the reaction CH3OH* → CH3O* + H* on Rh(111) precovered with 1.9 (EtCp) per nm², 1.57 nm² cell by RPBE//rev-vdW-DF2 (remark: any barrier to entering the layer is left out) → energy of the transition state relative to the gas-phase reactant 1.11 eV
Cl transfer to the surface (SiHCl3* → SiHCl2* + Cl*) on the Si-terminated NbSi2(10-12) slab with a preadsorbed Nb layer of 16.9 atoms nm⁻², surface cell area 1.53 nm² by r2SCAN+rVV10//rev-vdW-DF2 (remark: the same calculation in rev-vdW-DF2 missed its lab check on clean surfaces' barriers; the surface itself rearranges; counts from the reactant's rearranged layer; the layer is metastable; the path may rise further; only an estimate, as no saddle converged; a reactant or product has no intact minimum) → energy of the transition state relative to the gas-phase reactant -0.85 eV
reaction Mo(N(CH3)2)4* → Mo(CH3NCH2)(N(CH3)2)3* + H* on Si-terminated tetragonal MoSi2(112) precovered with 4.8 I per nm², surface cell area 1.65 nm² by rev-vdW-DF2 (remark: this method missed its lab check on clean surfaces' barriers; the layer rearranges into a higher form than its reference, and a lower one may exist; any barrier to entering the layer is left out) → energy of the transition state relative to the gas-phase reactant -0.31 eV
reaction CoH(PF3)4* → CoH(PF3)3* + PF3* on Co/Si-terminated CoSi(100) precovered with 2.6 N(CH3)2 per nm², surface cell area 1.56 nm² by r2SCAN+rVV10//rev-vdW-DF2 (remark: the same calculation in rev-vdW-DF2 missed its lab check on clean surfaces' barriers; the energy of spin polarization is rev-vdW-DF2's; only an estimate, as no saddle converged; the slab's lower magnetic state isn't used) → energy of the transition state relative to the gas-phase reactant 0.30 eV
the reaction Ti(N(CH3)2)2Cl2* → Ti(N(CH3)2)2Cl* + Cl* on Si-terminated C54-TiSi2(111) precovered with 13.9 H per nm², 1.36 nm² cell by RPBE//rev-vdW-DF2 (remark: the surface itself rearranges; may include a further rebuilding of the surface; any barrier to entering the layer is left out) → energy of the transition state relative to the gas-phase reactant 1.79 eV
reaction Al(CH3CH(CH2)CH3)3* → Al(CH3CH(CH2)CH3)2* + CH3CH(CH2)CH3* on Al/Sc-terminated Al3Sc(111) precovered with 2.5 CH3CH(CH2)CH3 per nm², surface cell area 2.03 nm² by rev-vdW-DF2 (remark: this method missed its lab check on clean surfaces' barriers; any barrier to entering the layer is left out) → energy of the transition state relative to the gas-phase reactant -0.88 eV
reaction SiCl4* → SiCl3* + Cl* on Ni-terminated δ-Ni2Si(100) (axes b < a < c) precovered with 5.7 Cl per nm², surface cell area 1.05 nm² by rev-vdW-DF2 (remark: this method missed its lab check on clean surfaces' barriers; any barrier to entering the layer is left out; DFT didn't follow the whole path) → energy of the transition state relative to the gas-phase reactant 0.04 eV
reaction MoCp2Cl2* → MoCp2Cl* + Cl* on Mo(110) precovered with 5.7 CH3 per nm², surface cell area 1.75 nm² by optB88-vdW//rev-vdW-DF2 (remark: the same calculation in rev-vdW-DF2 missed its lab check on clean surfaces' barriers; any barrier to entering the layer is left out) → energy of the transition state relative to the gas-phase reactant -0.70 eV
*CH3CH(CH3)OH → *CH3CH(CH3)O + *H on CO*-precovered Ir(111), 7.8 CO* nm⁻², surface cell area 1.03 nm² by r2SCAN+rVV10//rev-vdW-DF2 (remark: the same calculation in rev-vdW-DF2 missed its lab check on clean surfaces' barriers; the layer rearranges into a higher form than its reference, and a lower one may exist; any barrier to entering the layer is left out) → energy of the transition state relative to the gas-phase reactant 0.03 eV
surface reaction (CH3)2NNH2_ads → N(CH3)2_ads + NH2_ads on Ru(0001) with an O precoverage of 9.8 × 10¹⁴ atoms/cm², surface cell area 1.02 nm² by rev-vdW-DF2 (remark: this method missed its lab check on clean surfaces' barriers; any barrier to entering the layer is left out) → energy of the transition state relative to the gas-phase reactant -1.31 eV
surface reaction SiHCl3_ads → SiHCl2_ads + Cl_ads on Ti5Si3(0001), Si/Ti termination by rev-vdW-DF2 (remark: this method missed its lab check; the saddle has no imaginary mode on a rigid slab; the program warned about an electronic state; the barrier may be too low, as DFT didn't follow the whole path; it probably has a faster way to split) → energy of the transition state relative to the gas-phase reactant -2.57 eV
reaction Al(C2H5)2(Cp)* → Al(C2H5)(Cp)* + C2H5* on Al-terminated NiAl(100) by RPBE//rev-vdW-DF2 → energy of the transition state relative to the gas-phase reactant -0.68 eV